Calculated properties

[r2SCAN+rVV10] methyl-terminated amorphous SiO2 with residual OH (2.8 Si-CH3 and 1.4 OH per nm²), a model of SiOCH, reaction OH* + CF3COOH → O2CCF3* + H2O, 1.45 nm² periodic slab model (remark: this method missed its lab check on barriers; one patch of a glass that a learned potential made; the slab may have a lower form): activation barrier from the adsorbed state = 1.01 eV, transition-state energy relative to the separated reactants = 0.18 eV
[HSE06-D3(BJ)//r2SCAN+rVV10 with a ωB97M-V cluster correction] (111) surface of silicon with every outermost atom terminated by a single hydrogen atom, etch step (*Si)Si(OH)3 + H2O(g) + NH3(g) → *SiH + NH3(g) + Si(OH)4(g) (H2O breaking the last Si-Si back bond, with NH3 as the proton's relay; once the site has reacted with 2 H2O), lateral cell size: 1.15 nm² (remark: r2SCAN+rVV10 missed its lab check on barriers; a higher saddle may lie on the way): activation energy from the adsorbed state = 0.86 eV, transition-state energy relative to the separated reactants = -0.10 eV